{"compound": "As2Bi2Hf3Zr", "space_group": "P3m1", "method": "r2SCAN", "K0 [GPa]": 111}
{"compound": "C12H4Cl4S4", "space_group": "P2_1/c", "system": "pressurized to 1 GPa", "method": "r²SCAN+D3(BJ)", "calculated bandgap energy [eV]": 2.36}
{"compound": "B2Mo2Ta", "space_group": "P4/mbm", "system": "+1.6% equibiaxial strain in (001)", "method": "HSE06", "near-Fermi-level density of states (DOS, window half-width ≈ 0.2 eV) [states/eV per atom]": 0.406, "average in-plane stress (tensile positive) [GPa]": 9.981}
{"compound": "AsGa3N4", "space_group": "Pmm2", "system": "cell parameters taken from InGa3N4", "method": "LAK", "remark": "doubtful: the gap is so narrow that the bands may be crossed or inverted", "calculated smallest valence-to-conduction band gap at the same k-point [eV]": 0.829}
{"compound": "Co4RuZr", "space_group": "F-43m", "method": "SevenNet-0 (machine-learned potential)", "remark": "without LO-TO splitting", "highest phonon wavenumber at q = 0 (without LO–TO splitting) [cm^-1]": 325}
{"compound": "C7H6N4Se", "space_group": "P-1", "method": "HSE06+D3(BJ)", "calculated smallest valence-to-conduction band gap at the same k-point [eV]": 2.668, "harmonic average of the effective mass of holes over crystal directions [m₀]": 2.251}
{"compound": "B2InN4Sc", "space_group": "P3m1", "method": "PBEsol", "cell volume per atom [Å³/atom]": 10.1}
{"compound": "Al6CuRu2", "space_group": "C2/m", "system": "atomic ordering with Immm symmetry", "method": "PBEsol", "near-Fermi-level density of states (DOS, window half-width ≈ 0.4 eV) [states/eV per atom]": 0.483}
{"compound": "Co4Hf3V", "space_group": "P4/mmm", "system": "-2% equibiaxial strain in (001)", "method": "r2SCAN", "remark": "doubtful", "strain energy per atom [meV/atom]": 10.77, "average in-plane stress (tensile positive) [GPa]": -5.943}
{"compound": "CsF6I", "space_group": "R-3", "method": "DD-r²SCANH", "calculated smallest valence-to-conduction band gap at the same k-point [eV]": 7.874, "median energy of optical excitations [eV]": 12.38}
{"compound": "In2MgS4", "space_group": "R-3m", "method": "rev-vdW-DF2", "me* [m₀]": 0.17}
{"compound": "As4CdGa4Se", "space_group": "R3m", "system": "+2% strain applied along the [11-20] axis", "method": "r2SCAN", "cell volume per atom [Å³/atom]": 24.1}